Calculated properties

HISS gives an O vacancy with added H near the interface of amorphous Al2O3 on amorphous SiO2 (5.2 Å into the amorphous Al2O3 from interface 1) (remark: one site in one model; includes a wider rearrangement of the stack; a lower structure may be missing; the passivant doesn't stay bonded at the defect; its depth differs with its charge; not checked against measurements) an E_reaction (passivation, H2 reservoir) at EF = E_midgap of amorphous Al2O3, negative for exothermic of -1.16 eV. HISS gives C_O-H complex near the a-HfO2/a-InGaZnO4 interface (in the amorphous InGaZnO4, 0.9 Å away from interface 1) (remark: one site in one model; includes a wider rearrangement of the stack; its depth differs with its charge; the passivant doesn't stay bonded at the defect; not checked against measurements) an E_reaction (passivation, H2 reservoir) at EF = E_midgap of amorphous InGaZnO4, negative for exothermic of -1.78 eV. HISS gives an O vacancy with added 2 H near the interface of Al2O3 on Ge(001) (0.4 Å into the amorphous Al2O3 from interface 1, the upper (001) face of Ge against Al2O3) (remark: one site in one model; the passivant doesn't stay bonded at the defect; not checked against measurements) an energy of the passivation reaction with respect to free H2 molecules, for a Fermi level at the center of the Ge bandgap (negative values exothermic) of -1.22 eV. HISS predicts that C-site O complexed with H in the vicinity of the interface between SiO2 and basal-plane 4H-SiC (depth 4.2 Å in the 4H-SiC, SiO2 on Si-face (0001), interface 1) (remark: one site in one model; not checked against measurements) has a passivation energy E_pass vs. H2 molecules at EF = Ev + Eg/2 of 4H-SiC (exothermic if negative) of 0.03 eV.